Computed values

Compound & Symmetry & Functional & Effective mass of electrons [m0] \\
\hline
Hg1 O8 Re2 Sr1 & C2/m, monoclinic & r2SCAN+rVV10 & 1.90 \\
Ba1 Mg1 S4 Sn1 & Fdd2, orthorhombic & r2SCAN+rVV10 & 0.76 \\